r2SCAN meta-GGA predicts that an isolated Zn impurity in orthorhombic PtSi (remark: it replaces Si; with a chemical potential of -0.44 eV for the replaced atom) has a solution energy relative to the elemental solute of -1.05 eV.
r2SCAN with HSE06 band edges predicts that P-site Ge in BaP$_2$Si$_2$ (P4$_2$mc, #105) has a 300 K emission peak width (FWHM) for capture of a CBM electron by the 0 charge state of 0.25 eV.
HSE06 hybrid DFT gives a random substitutional alloy of CuW$_x$Mo$_{1-x}$O$_4$ (x = 0.25) (P$\bar{1}$, #2) a calculated VBM–CBM gap of 3.3 eV.
r2SCAN+rVV10 with HSE06 band edges predicts that a Se monovacancy in epsilon-GaSe (Wyckoff position 2g (0, 0, 0.35), chemical potential limit giving the lowest defect formation energy) has a formation energy (E$_F$ = E$_g$/2) of 1.71 eV.
HSE06 hybrid DFT predicts that a (001)-oriented surface of K$_2$MnP$_2$S$_6$ (P2$_1$/c, #14) (top layer 2 S, then P, from the bulk band edges) has a conduction band minimum below the vacuum level of 2.9 eV.
r2SCAN with HSE06 band edges gives a Mg monovacancy in Mg$_4$O$_9$Sb$_2$ (P$\bar{3}$c1, #165) (4d (1/3, 2/3, z) with z = 0.31, growth limit where the defect's ΔH$_f$ is lowest) a formation energy (E$_F$ = E$_g$/2) of 3.47 eV.
r2SCAN+rVV10 with HSE06 band edges predicts that O-site C in HO$_4$PSn (P2$_1$/c, #14) (4e site (0.49, 0.08, 0.77)) (remark: further charges may be stable) has an ε(+/2+) − E$_v$ of 0.45 eV, an E$_c$ − ε(+/2+) of 4.01 eV, an ε(0/+) − E$_v$ of 0.56 eV, a donor ionization energy (0/+) of 3.89 eV, an acceptor ionization energy (-/0) of 1.81 eV and an E$_c$ − ε(-/0) of 2.64 eV.
r2SCAN meta-GGA predicts that Si migration by the interstitial mechanism in HfO2 (Pca21) (polar orthorhombic, charge +4) has a ΔE$_m$ ([0 0 1] direction) of 1.78 eV, a (0 1 0) in-plane migration barrier (upper bound) of 2.40 eV and an upper limit of the migration energy for three-dimensional diffusion of 3.65 eV.
HSE06 hybrid DFT predicts that Rh on Cu's site in delafossite CuRhO2 (R-3m) has an ε(0/+) − E$_v$ of 0.41 eV, a donor ionization energy (0/+) of 1.84 eV, an acceptor ionization energy (-/0) of 1.57 eV, an E$_c$ − ε(-/0) of 0.69 eV, an ε(2-/-) − E$_v$ of 2.23 eV and an E$_c$ − ε(2-/-) of 0.02 eV.
r2SCAN meta-GGA predicts that a random alloy of Li0.5Ag0.5TaO3 (R3c) has a mixing energy of 26.3 meV/atom, an interaction parameter of mixing Ω$_{mix}$ of 0.526 eV per shared site, a ρ$_{calc}$ of 8.23 g cm⁻³ and a volume expansion relative to Vegard's rule of 2.3 %.
r2SCAN+rVV10 with HSE06 band edges predicts that Te-site F in rock-salt BaTe (Fm$\bar{3}$m, #225) (growth conditions giving the lowest defect formation energy) has an E$_f$(q = +1, E$_F$ = E$_{VBM}$) of -0.99 eV and an E$_f$(q = 0, E$_F$ = E$_{VBM}$) of 1.27 eV.
r2SCAN+rVV10 gives a (010)-oriented surface of AlAuSe$_2$ (Ibam, #72) (top layer Se, then AuAl) a surface energy γ of 0.2 J/m².
r2SCAN meta-GGA predicts that a (11$\bar{1}$)-oriented surface of Ca$_3$CuIrO$_6$ (C2/c, #15) (top layer Ca, then CaO$_2$, from the bulk band edges) has a conduction band minimum below the vacuum level of 2.6 eV.
r2SCAN with HSE06 band edges predicts that a Nd monovacancy in BaGaNdO$_4$ (P2$_1$2$_1$2$_1$, #19) (growth conditions giving the lowest defect formation energy) has a formation energy (E$_F$ = E$_g$/2) of 1.43 eV.
r2SCAN with HSE06 band edges gives the H interstitial in HgMg$_3$S$_4$ (P$\bar{4}$3m, #215) (growth conditions giving the lowest defect formation energy) (remark: further charges may be stable) an E$_f$(q = +1, E$_F$ = E$_{VBM}$) of -0.45 eV and an E$_f$(q = -1, E$_F$ = E$_{VBM}$) of 4.41 eV.
r2SCAN+rVV10 with HSE06 band edges gives the H interstitial in CdHg$_3$S$_4$ (I$\bar{4}$2m, #121) (growth conditions giving the lowest defect formation energy) a formation energy (E$_F$ = E$_g$/2) of 0.52 eV.
r2SCAN with HSE06 band edges gives Rb-site Ba in NaP$_2$RbZn$_2$ (P$\bar{3}$m1, #164) (growth conditions giving the lowest defect formation energy) (remark: further charges may be stable) an E$_f$(q = +1, E$_F$ = E$_{VBM}$) of -0.29 eV and an E$_f$(q = 0, E$_F$ = E$_{VBM}$) of 1.04 eV.
r2SCAN meta-GGA predicts that a neutral Zn monovacancy in Al$_2$O$_4$Zn spinel (μ_Zn at the Zn-rich limit) has a formation energy without structural relaxation of 7.64 eV and a change in net magnetic moment of 2 Bohr magnetons.
r2SCAN+rVV10 gives the (100) surface of cubic Cs3Sb (Fm-3m) (ending in half a plane of Cs over CsSb) (remark: The ionisation energy lies outside the usual range, so it may be wrong) a surface energy γ of 0.3 J/m².
r2SCAN with HSE06 band edges predicts that Sb on Si's site in FeSi2 (Cmce) (site 16g at 0.13 0.23 0.45) (remark: further charges may be stable) has an unpaired electron count at charge +1 of 0.00 and an unpaired electron count at charge 0 of 1.
r2SCAN with HSE06 band edges predicts that F on S's site in monoclinic Ga2S3 (Cc) (site 4a at 0.2 0.09 0.63, in the growth that favours it most) has an E$_f$(q = +1, E$_F$ = E$_{VBM}$) of -0.64 eV, an E$_f$(q = 0, E$_F$ = E$_{VBM}$) of 1.50 eV, an E$_f$(q = -1, E$_F$ = E$_{VBM}$) of 3.09 eV, an E$_f$(q = -2, E$_F$ = E$_{VBM}$) of 6.24 eV and an E$_f$(q = -3, E$_F$ = E$_{VBM}$) of 9.13 eV.
r2SCAN meta-GGA predicts that a (101)-oriented surface of GeVZr (I4/mmm, #139) (top layer a half layer of Zr, then V and, on the other side, top layer a half layer of Zr, then Ge) has a γ$_{avg}$ of 2.51 J/m² and a mean direction-averaged surface stress (tensile positive) of 1.5 N/m.
HSE06 hybrid DFT gives the (110) surface of Mg3ZnSe4 (P-43m) (ending in Mg2Se2 over MgZnSe2, from the bulk band edges) a conduction band minimum below the vacuum level of 3.4 eV.
RPA+ on HSE06's orbitals gives Zr-vacancy-assisted migration of Zr-site Ti in monoclinic O$_2$Zr (4- charge state) (remark: this method missed its lab check) a barrier height for migration in the [0 0 1] direction of 2.39 eV.